Simulation summary

| formula | space group | system | method | remark | result |
|---|---|---|---|---|---|
| A15 Nb3Bi | - | Bi-site Ag (Ag_Bi), substitution level 1/8 | optPBE-vdW | - | average DOS within approximately ±0.4 eV of the Fermi level 1.014 states/eV per atom |
| W2ReS6 | No. 8 | - | r²SCAN+D3(BJ) | - | cell volume per atom 18 Å^3/atom |
| BaYIn2 | P4/mmm | La substituting for Ba, 1 in 8 | PET-OMat-S (machine-learned potential) | - | substitutional energy 0.0 eV |
| AsP3 | No. 8 | two-dimensional (2D) nanosheet, layer count 4 | r²SCAN+D3(BJ) | - | cleavage energy 0.3 J m-2 |
| AgIn5Sb(100) surface | No. 107 | film 6.6 angstroms in thickness | PBEsol | doubtful: the cells may differ in a second way, such as a distortion that only some of them made, so their differences needn't come from the stated change | average DOS within approximately ±0.2 eV of the Fermi level 0.337 states/eV per atom |
| Li2H6PtO6 | No. 147 | - | r²SCAN+D3(BJ) | - | enthalpy of formation -1.3 eV per atom |
| Pt3S2Te2Se2 | - | sheet | AM05 | - | ionization potential 5.2 eV |
| Ba3Ga2 | No. 127 | neutral Ga-site vacancy (V_Ga), 40-atom supercell, Ba-rich conditions | PBEsol | - | energy of formation 0.1 eV |
| HfZr2TiS8 | P3m1 | V substituting for Ti, 1 in 4 | B1WC | - | M_tot per cell 1 μ_B; maximum site-projected spin moment 1.305 μ_B |
| Sc2O(110) surface | No. 141 | film 10.8 angstroms in thickness | HSE06 | - | vacuum work function 3.2 eV |
| Zr3Mn3Ge2Si(10-10) surface | No. 189 | film 11.3 angstroms in thickness | HSE06 | - | total magnetic moment per atom 1.0 Bohr magnetons per atom |
| FePt5(10-10) surface | No. 189 | film 16.5 angstroms in thickness | PBEsol+DMFT | - | calculated bandgap 0.0 eV |
| Hg3Zn5S3Se5 | No. 156 | neutral Se-site vacancy (V_Se) (site 5 of 5), 48-atom cell, μ_i = μ_i(pure element) | r²SCAN+D4 | - | energy of formation 3.8 eV |
| MnCr2SnO6 | No. 146 | - | PBEsol | - | calculated largest energy gap near the Fermi level 0.715 eV; calculated occupied-unoccupied gap 0.715 eV |
| Ga3AlP3Sb | No. 160 | neutral Sb-site vacancy (V_Sb), simulation box of 32 atoms | PBEsol | doubtful | M_tot per cell 1 μ_B; maximum site-projected spin moment 0.116 μ_B |
| Ti3Ir2Zn3(10-10) surface | No. 189 | film 6.0 angstroms in thickness | r²SCAN+SOC | - | vacuum work function 4.1 eV |
| Sc3CoZn2 | P4/mmm | - | SevenNet-0 (machine-learned potential) | - | bulk elastic modulus 83 GPa |
| TiHf2NbO8(010) surface | No. 65 | film 10.2 angstroms in thickness | PBEsol | - | vacuum work function 3.9 eV |
| ordered Sn0.3125Ge0.6875 | No. 115 | neutral Sn-site vacancy (V_Sn) (site 2 of 3), 32-atom supercell, Sn-rich conditions | MACE-MPA-0 (machine-learned potential) | - | energy of formation 1.6 eV |
| CoAuCuSn3 | P-3m1 | - | HSE06 | - | calculated bandgap 0.0 eV |
| HfTaFe4 | No. 216 | - | HISS | - | bulk elastic modulus 159 GPa |
| YZrBi | I4/mmm | Pb substituting for Bi, 1 in 10 | vdW-DF3-opt2 | - | average DOS within approximately ±0.4 eV of the Fermi level 0.990 states/eV per atom |
| Au4Cu2Zn3 | No. 12 | - | HSE06 | doubtful: it includes the strain energy of another functional's geometry | enthalpy of formation -0.2 eV per atom |
| KRhF6 | R-3 | (11-20) surface, 3.7 Å film | HSE12s | - | ionization potential 10.2 eV |